DFT results

Si on Al's site in a stack of amorphous Al2O3 between TiN(001) electrodes with 5.2 more O per nm², 2.2 Å from the electrode's outer plane at interface 1, at a site bonded to 1 N + 5 O, 8.6×10¹³ per cm² | LAK (remark: one site in one model; not checked against measurements) | formation energy at the electrode's Fermi level (against Si and fcc Al) 1.81 eV
an isolated pair of neutral Ag and Au atoms, lowest electronic state found, spin-unrestricted | scalar-relativistic MP2 (remark: unlike r2SCAN's) | net number of unpaired spins (1.2 Å apart) 0.00